| Crystal | Case | Functional | Remark | Lowest unoccupied energy level of the slab relative to vacuum after the reaction step and removal of any gaseous product [eV] |
|---|---|---|---|---|
| Si(111), with one H on each top Si atom | etch step (*Si)GeHF2 + HF(g) + H2O(g) → *SiH + GeHF3(g) + H2O(g) (HF breaking the last Ge-Si back bond, with H2O as the proton's relay), 1.15 nm² cell | HSE06-D3(BJ)//r2SCAN+rVV10 | its k-points omit Γ, so the gap may be too wide | -3.42 |